Simulation summary

RPBE//rev-vdW-DF2 gives cleavage of TaBr$_{5}$* into TaBr$_{4}$* + Br* on an Al$_{3}$Ta(110) slab terminated by Al and pre-covered by 7.2 CH$_{3}$ per nm² (1.4 nm² cell) (remark: the layer has a lower arrangement that the search missed; the layer rearranges into a lower form than its reference; no saddle was found on the path; it binds differently on the clean surface) a highest energy along the proposed pathway minus the clean-surface value, both relative to the gas phase of 2.20 eV. rev-vdW-DF2 predicts that the reaction Co(tmeda)Cl2* → Co(tmeda)Cl* + Cl* on Co/Si-terminated CoSi(100) precovered with 2.6 N(CH3)2 per nm² (1.56 nm² cell, tmeda: tetramethylethylenediamine) (remark: this method missed its lab check on clean surfaces' barriers; no saddle was found on the path) has a highest energy along the proposed pathway minus the clean-surface value, both relative to the gas phase of 1.55 eV.